1. bulk SiGe (F-43m) in which 3.12% of the germanium sites are occupied by vanadium (impurity density 7.3×10²⁰ cm⁻³), ordered alloy supercell, periodic charge-neutral doping, pristine r2SCAN lattice constants, SOC not included: r²SCAN (remark: not checked against measurements) CBM weight on V 13 %, exchange splitting of the conduction band minimum (minority minus majority spin) -0.086 eV